compound, symmetry, functional, calculated excess of the least direct gap over the band gap by DD-RSH-CAM [eV]
hexagonal perovskite Ba5Ta4O15, -, DD-RSH-CAM with spin-orbit coupling, 0.01
Na2ZnSnS4, I-4, DD-RSH-CAM with spin-orbit coupling, 0.00
chalcopyrite CuGaSe2, -, DD-RSH-CAM with spin-orbit coupling, 0.00
Zn2SiO4 phase II, -, DD-RSH-CAM with spin-orbit coupling, 0.03
CaMg2P2, P-3m1, DD-RSH-CAM, 1.05
Tl3VS4, I-43m, DD-RSH-CAM with spin-orbit coupling, 0.11
InSe3, P1, DD-RSH-CAM with spin-orbit coupling, 0.06
YSbSe3, P21/m, DD-RSH-CAM with spin-orbit coupling, 0.42
ordered CuGaTe1.5Se0.5, C2, DD-RSH-CAM with spin-orbit coupling, 0.00
olivine-type Cd2GeO4, Pnma, DD-RSH-CAM with spin-orbit coupling, 0.00
foordite SnNb2O6, -, DD-RSH-CAM with spin-orbit coupling, 0.15
Ca3Al2O6, I4/mmm, DD-RSH-CAM, 0.32